Nb2MoSe2Te4 (#156) by LDA (remark: doubtful: it includes the strain energy of another functional's geometry) → E_f -0.41 eV per atom
La3FeAu (#12) by HSE06 (remark: doubtful: it includes the strain energy of another functional's geometry) → E_f -0.22 eV per atom
La2NiGaSi2 (#44) by HSE06 (remark: doubtful: it includes the strain energy of another functional's geometry) → E_f -0.81 eV per atom
TaVFe2P2 (#31) by AM05 (remark: doubtful: it includes the strain energy of another functional's geometry) → E_f -0.99 eV per atom
MnFe2Pd3Ni3 (#155) by AM05 (remark: doubtful: it includes the strain energy of another functional's geometry) → E_f 0.04 eV per atom
Ba3MgGe2 (#72) by MACE-MPA-0 (machine-learned potential) → E_f -0.44 eV per atom
Ta4Nb2Al7 (#160) by PBEsol → E_f -0.26 eV per atom
Mg4Hf2Ti2P3N5 (#1) by PBEsol → E_f -1.03 eV per atom
RuNi4 (#71) by PBEsol → E_f 0.07 eV per atom
Y2NiGe2 (C2/m) by PET-OMat-S (machine-learned potential) → E_f -0.85 eV per atom
MgYScPd3 (I4/mmm) by HSE06 → E_f -0.96 eV per atom
LuAu4 (I4/m) by BEEF-vdW (remark: doubtful: it includes the strain energy of another functional's geometry) → E_f -0.52 eV per atom